| Formula | Symmetry | Functional | Density of states at the Fermi energy [per eV per atom] |
|---|---|---|---|
| La5Ge5Si2 | C2/m | DFT-r2SCAN | 0.44 |
| HfMnGa5 | P4/mmm | DFT-r2SCAN | 0.27 |